pristine TiN(100), isopropoxodimethylaluminium adsorbed, 1.16 nm² periodic slab model by r2SCAN+rVV10 → shortest Al–N distance between the molecule and the surface (Al in the molecule, N in the surface) 1.91 angstrom, shortest O–Ti distance between the molecule and the surface (O in the molecule, Ti in the surface) 2.10 angstrom, largest relative Al–O bond length change (elongation) in the adsorbed molecule 6 %, net charge of the adsorbed molecule by Bader charge analysis 0.00 e